First-principles data

At the r2SCAN+rVV10 level, the polar Pca2₁ phase of HfO$_{2}$ with 3.12 cat.% La and H on 1.56% of anion sites (σ = 0, single SQS configuration, Hf$_{31}$LaO$_{63}$H) shows an effective coordination of H atoms of 2.8 and an average bond length of H of 2.079 Å.

According to r2SCAN+rVV10, ferroelectric t-PbZr$_{0.5}$Ti$_{0.5}$O$_{3}$(001) (P4mm) between (001)-oriented copper plates with no voltage across them (16 cation planes thick, ending in (Zr,Ti)O2 below and PbO above, ordered alloy, fcc Cu strained to fit the film, single domain, polarized away from the top interface, planes counted from the interface that the polarization points away from) (remark: not checked against measurements; an interface reacted) has an average cation charge from Bader analysis in cation layer 7 of 1.40 e, an average cation charge from Bader analysis in cation layer 8 of 2.46 e, an average cation charge from Bader analysis in cation layer 9 of 1.40 e, an average cation charge from Bader analysis in cation layer 10 of 2.46 e, an average cation charge from Bader analysis in cation layer 11 of 1.40 e and an average cation charge from Bader analysis in cation layer 12 of 2.46 e.

According to HSE06, the Mg$_{Al}$-Mg$_{Al}$ complex in aluminium nitride (charge +1, spin 3/2, about C1 symmetry, nucleus: N with 2 Al at 1.87 to 1.88 Å and 2 Mg at 2.05 to 2.09 Å, with the most spin) has an a$_{iso}$(¹⁴N) of 4.60 MHz, an axial part b of the ¹⁴N hyperfine interaction (A∥ = a$_{iso}$ + 2b) of 10.2 MHz, a ¹⁴N nuclear quadrupole coupling constant of 5.32 MHz, an asymmetry parameter η of 0.17, a spin density integrated over the atom's Voronoi cell of 0.680 electrons and a s-projected spin magnetization within the atom's PAW sphere of 0.014 electrons.

According to harmonic transition-state theory on RPBE//rev-vdW-DF2, surface Al(CH$_{3}$)$_{2}$Cl splitting into Al(CH$_{3}$)Cl and CH$_{3}$, all adsorbed, on Al-terminated θ-CuAl$_{2}$(001) precovered with 2.2 hfac per nm² (1.83 nm² cell, hfac: hexafluoroacetylacetonate) (remark: the layer has a lower arrangement that the search missed; counts from the reactant's rearranged layer; the top may be too high, as its layer is in a higher form than the reactant's; the search may have missed a lower arrangement of the layer; may be too fast, as any rise to the separated fragments isn't counted) has a log10 of the reactive sticking coefficient at 300 °C, neglecting site blocking by the layer of -20.7.

At the r2SCAN+rVV10 level, a loss peak (mostly the antisymmetric N-H stretch of weakly hydrogen-bonded NH2 bonded to Si) in the infrared difference spectrum (after less before, reacting groups only, field normal to the surface, 20 cm-1 line width) of the step N-H* + SiHCl3 → N-SiHCl2* + HCl on NH$_{2}$/NH-terminated β-Si$_{3}$N$_{4}$(0001) (6.0 NH$_{2}$ nm⁻², 6.0 NH nm⁻²) (supercell cross-section 1.5 nm²) (remark: such values missed their lab check in r2SCAN+rVV10; the product may have lower forms) shows a harmonic frequency ω of 3601 cm-1.

According to DD-PBE0 on HSE06 geometries, the N$_{O}$-Si$_{Al}$ complex in theta-aluminum(III) oxide (C2/m) (charge +1, spin 1/2, on the Al site with 4 O at a mean 1.77 Å and the O site with 3 Al at a mean 1.79 Å, about C1 symmetry, nucleus: Al with 5 O at 1.87 to 2.00 Å and 1 N at 1.97 Å, 1.97 Å from the atom with the most spin) (remark: the isotropic part lacks core polarization) has an isotropic component of the aluminum-27 hyperfine interaction of -23.5 MHz and a ²⁷Al dipolar hyperfine coupling b (A$_{∥}$ = a$_{iso}$ + 2b) of 0.65 MHz.

According to r2SCAN, Mo substituting for Ti at the (131) twin boundary in C54 TiSi$_{2}$ (coverage of 2.74 solute atoms per nm², with c the longest axis and a the shortest) (remark: the solute's site lies off the boundary plane) has a d$_{min}$(Mo-Si) of 2.54 Å, a d$_{min}$(Mo-Ti) of 3.17 Å, a Q$_{Bader}$ of solute Mo of 0.23 e and a solute-induced expansion normal to the boundary (relative to the clean boundary) of -0.04 Å.

At the r2SCAN level, a Ga atom (bonded to 5 O; 3.46 Å from the defect) at an O vacancy holding one H (charge +1; as H on metal; the missing O was bonded to 1 In, 1 Ga and 2 Zn; nearest metals Zn at 1.9 Å, Zn at 2.0 Å, Ga at 2.4 Å, In at 2.4 Å and Zn at 2.9 Å) in In-Ga-Zn oxide (amorphous, 1:3:6 metal atomic ratio) (remark: not checked against measurements; a learned potential made the glass; without the cell's charged background, about 0.2 eV higher per unit of positive charge; with the core hole its sign may differ) shows a ΔE$_{B}$(Ga 1s, initial state) with respect to the pristine-film Ga average of 0.07 eV and a defect-induced initial-state shift in the Ga 1s binding energy of the same atom of 0.15 eV.

According to LC-ωPBE-D3(BJ)/SMD//B3LYP-D4, the aqueous cleavage of the Si-N bond of Si(OSi(OH)3)(OH)2-NHSiH3 (a cluster model of nitride with silica on it) by H3PO4 with H3O⁺ (3 further explicit waters, etchant at 1 mol/L, its parts already together, associative path) (remark: this method missed its lab check; the change with temperature is unreliable; ωB97M-V's Si-N barriers are far below those from measured etch rates) has a log10 k (Eyring, per bond, k in s⁻¹, 80 °C, 1 M preassociated etchant) of 6.8 and a log10 k (Eyring, per bond, k in s⁻¹, 160 °C, 1 M preassociated etchant) of 5.5.

At the HSE06 on r2SCAN geometries level, an O atom (bonded to 2 In, 1 Ga and 1 Zn; 3.93 Å from the defect) at an O vacancy holding one H (charge -1; as H on metal; the missing O was bonded to 1 In and 2 Zn; nearest metals Zn at 1.6 Å, Zn at 1.8 Å, In at 1.8 Å, Zn at 2.8 Å and In at 2.9 Å) in In-Ga-Zn oxide (amorphous, 1:1:4 metal atomic ratio) (remark: such values missed their lab check; a learned potential made the glass; metals trap two of the electrons, and in HSE06 such forms are almost never as stable as charge +1) shows a C_Q(¹⁷O) of -2.43 MHz.

At the RPBE//r2SCAN+rVV10 level, the reaction O-In(acac)2* + H2O → O-In(OH)(acac)* + Hacac (co-reactant's ligand exchange; following O-H* + In(acac)3 → O-In(acac)2* + Hacac; the grafted In is bonded to one O and one OH of the surface) on hydroxylated rutile SnO$_{2}$(110) (4.7 terminal OH nm⁻², 4.7 bridging OH nm⁻²) (periodic surface cell, 1.29 nm²) (remark: r2SCAN+rVV10 missed its lab check on barriers; a higher saddle may lie on the way; sensitive to the slab's thickness) shows an activation barrier relative to the adsorbed state of 0.74 eV and an E$_{TS}$ − E(separated reactants) of 0.47 eV.

At the r2SCAN+rVV10 level, ClF$_{3}$(ads) on clean Ta(110) (coverage 0.81 per nm², reacted: split into Cl (on Ta) and 3 × F (on Ta), 3 Cl-F bonds opened) shows a total Bader charge of the atoms originally in the adsorbate of -3.07 e and a ΔΦ of -0.31 eV.

According to r2SCAN, the Sc$_{Zr}$ defect in zirconium boride (P6/mmm) (remark: not checked against measurements; may not be converged with the cell's size) has a dissolution energy of Sc with elemental bulk Sc and Zr as reference states of 0.02 eV.

According to HSE06, interstitial O near the Al$_{2}$O$_{3}$/Al$_{0.25}$Ga$_{0.75}$N(0001) interface (0.5 Å into the Al0.25Ga0.75N from interface 1, the Ga face, (0001), of Al0.25Ga0.75N against Al2O3, bonded to 1 Al + 3 Ga at charge +2, bonded to 1 Al + 2 Ga at charge -2) (remark: one site in one model; the defect moves or rebonds away from this site; this method missed its lab check) has an isotropic hyperfine coupling constant A$_{iso}$ of the 14N nucleus with the most spin density, charge state +1 of 26.9 MHz.

At the ωB97X-D3(BJ) level, the gas-phase protolysis Ir(acac)(cod) + H2O2 → Ir(OOH)(cod) + Hacac (Hacac: acetylacetone (enol), acac: acetylacetonate, cod: 1,5-cyclooctadiene) (remark: a species has a lower, rearranged form; a species is a high-lying singlet, not what would really form) shows an entropy change of the reaction at 298 K and 1 bar of 28.5 J/(mol K) and a zero-point energy correction to the reaction enthalpy of 0.5 kJ/mol.

At the ωB97M-V//ωB97X-D3(BJ) level, the gas-phase dissociative ionization e⁻ + Pd(OH)(hfac) → Pd(OH) + hfac⁺ (rearranged) + 2 e⁻ (hfac: hexafluoroacetylacetonato) (remark: not checked against measurements) shows a 0 K thermochemical threshold energy of 12.83 eV.

At the HSE06 on r2SCAN+rVV10 geometries level, zinc blende AlN with Mg on 25% of the cation sites and Ge on 25% of the cation sites (stress-free, one quasi-random Al24Mg12Ge12N48 cell) (remark: not checked against measurements) shows an energy above the wurtzite phase of 44.9 meV per formula unit.

At the HSE06 level, the Al$_{Sc}$ defect in cubic scandium sesquioxide (Ia-3) (Sc site with O coordination number 6 and average bond distance 2.12 Å, supercell moment 0 μB for charge 0, 1 μB for charge -1) shows a mass-weighted displacement ΔQ between charge states 0 and -1 of 2.05 amu^½ Å and a largest atomic displacement between the 0 and -1 charge states of 0.14 Å.

At the RPBE on r2SCAN geometries level, Co$_{i}$ migration in trinickel silicide (Pm-3m) shows a Co magnetic moment in the lowest-energy configuration of 0.75 μB.

At the r2SCAN+rVV10 level, the band of the antisymmetric Ru-N stretch of NH bonded to three Ru (2 modes per cell) at the reacting site after the step NH2* → NH* + H* (earlier: NH2 is adsorbed alone) on bare ruthenium (0001) substrate (supercell cross-section 1.0 nm²) (remark: such values missed their lab check in r2SCAN+rVV10; the product may have lower forms) shows a harmonic wavenumber of the lowest mode in the band of 463 cm-1 and a highest harmonic frequency in the band of 469 cm-1.

At the r2SCAN level, Br at the Σ5 (210)[001] symmetric tilt grain boundary in bcc Mo (substituting on the most open Mo site, one solute atom per 0.89 nm²) (remark: this method missed its lab check) shows a solute segregation energy, referenced to a substitutional site in bulk Mo (negative values favour segregation) of -1.29 eV.

At the r2SCAN on HSE06 geometries level, the C$_{B}$-C$_{B}$ complex in boron nitride (F-43m) (charge +1, spin 1/2, about Cs symmetry, nucleus: N with 1 C at 1.42 Å and 2 B at 1.53 Å, 2.09 Å from the atom with the most spin) (remark: in a test radical the isotropic part was over 25% off the all-electron value) shows an a$_{iso}$(¹⁴N) of 70.9 MHz and an axial part b of the ¹⁴N hyperfine interaction (A∥ = a$_{iso}$ + 2b) of 8.71 MHz.

According to HSE06-D3(BJ)//r2SCAN+rVV10, the etch step (*C)3CH + Cl(g) → (*C)3C• + HCl(g) (Cl• taking H) on diamond(111), with one H on each top C atom (0.88 nm² cell) (remark: not checked against measurements; its electronic state is in doubt; the gas has taken charge in one state, which semilocal DFT tends to put too low; without the halogen atom's spin-orbit coupling) has an adsorption energy E$_{ads}$ prior to reaction, with negative values for exothermic adsorption of -0.78 eV.

At the r2SCAN ΔSCF on r2SCAN+rVV10 geometries level, a C atom (in C8H20N2Si; bonded to N and 3 C; C-N 1.49 Å, C-C 1.53 Å) of reacted SiH2(NHtBu)2 (split into C8H20N2Si (on Ir) and 2 × H (on Ir)) on bare Ir(111) (coverage 0.63 per nm²) (remark: not checked against measurements; other products may be lower) shows an initial-state part of the C 1s shift (relative to C bonded to N and 3 C in gaseous SiH2(NHtBu)2, after adding the adsorbate-free surface's work function) of 1.44 eV.

According to r2SCAN ΔSCF on r2SCAN+rVV10 geometries, a Si atom (in C3H9OSi; bonded to H, O and C, and to O of the surface) of the adsorbed product of the step O-H* + SiHMe(OEt)2 → O-SiHMe(OEt)* + EtOH on a-SiO$_{2}$ (4.1 OH/nm²) (areal coverage of 0.69 per square nanometer) (remark: not checked against measurements; one small patch, and a learned potential made the glass; the surface is metastable, as it has a lower form; the product may have lower forms) has a core-level Si 2p3/2 binding-energy shift (relative to Si bonded to H, 2 O and C in gaseous SiHMe(OEt)2) of 0.54 eV, an initial-state part of the Si 2p3/2 shift (relative to Si bonded to H, 2 O and C in gaseous SiHMe(OEt)2) of 1.09 eV and a final-state (screening) part of the Si 2p3/2 shift (relative to Si bonded to H, 2 O and C in gaseous SiHMe(OEt)2) of -0.55 eV.

According to LDA, Li and Ta co-doped wurtzite AlN (12.5% and 12.5% of cation sites, respectively) (stress-free, single Al$_{36}$Li$_{6}$Ta$_{6}$N$_{48}$ special quasirandom structure, collective polarization reversal through the hexagonal-BN-like intermediate) (remark: the same calculation in r2SCAN+rVV10 missed its lab check; real films switch at far lower fields) has an E$_{c}$ (intrinsic, max. path slope, forward) of 12.5 MV/cm and a backward intrinsic coercive field (maximum-slope estimate from the switching path) of 17.4 MV/cm.

According to r2SCAN, an O atom (bonded to 3 In; 3.09 Å from the defect) at an O vacancy holding one H (charge -1; as H on metal; the missing O was bonded to 3 In and 1 Zn; nearest metals In at 1.7 Å, Zn at 1.7 Å, In at 2.1 Å, In at 2.5 Å and Ga at 3.6 Å) in amorphous InGaZnO4 (remark: such values missed their lab check; a learned potential made the glass; it may ionize in a larger cell; metals trap two of the electrons, and in HSE06 such forms are almost never as stable as charge +1) has a C_Q(¹⁷O) of 4.92 MHz and an electric field gradient asymmetry parameter of 0.48.

At the harmonic transition-state theory on r2SCAN+rVV10//rev-vdW-DF2 level, the reaction SiH$_{2}$Cl$_{2}$* → SiH$_{2}$Cl* + Cl* on Si-terminated NiSi$_{2}$(111) precovered with 8.7 Cl per nm² (cell cross-section 1.15 nm^2) (remark: the same calculation in rev-vdW-DF2 missed its lab check on clean surfaces' barriers; the barrier may be too high, as the path starts above the reactants' lowest state; the surface itself rearranges; the layer rearranges into a higher form than its reference, and a lower one may exist) shows a log10 of the reactive sticking coefficient at 300 °C, neglecting site blocking by the layer of -31.8.

At the HSE06//r2SCAN+rVV10 level, initially bare tetragonal SrTiO3(001), SrO-ended, after replacing 0.8 O per nm² by 2 F each (1.21 nm² cell) shows a vacuum-level shift ΔE$_{vac}$ from the unmodified surface, with the slab-interior potential as reference of 0.66 eV.

According to PBEsol, substitutional Ag (Au site) at the 1/2⟨110⟩ dislocation of 60° character in gold (Fm-3m) (b = 1/2⟨110⟩, line direction ⟨110⟩, slip plane (111), defect spacing of 8.7 Å along the line) has a nearest-neighbor distance of Ag in the bulk of 2.88 Å and a q_Löwdin(Ag), bulk of 0.30 e.

At the B3LYP-D4/C-PCM level, the third transition state in the aqueous cleavage of the Si-O bond of Si(OH)2F-OSiH3 (a cluster model of SiO2) by HF2⁻ (6 further explicit waters, etchant at 1 mol/L, associative path; at this point: Si-O breaks) shows an interatomic distance r(Si-O) for the bond to the departing group of 2.215 Å and an imaginary frequency magnitude of 150 cm-1.

According to HISS, an O vacancy near the interface of amorphous Al2O3 on bixbyite In2O3(001) (1.1 Å into the amorphous Al2O3 from interface 2, at a site bonded to 3 Al + 1 In) (remark: one site in one model; a nearby site is lower; a lower state of another sort isn't counted; not converged with the cell's size; a charge may be bound only by the small cell; a lower structure may be missing; the same calculation in HSE06 missed its lab check) has an effective U for charge state +1 of -1.21 eV.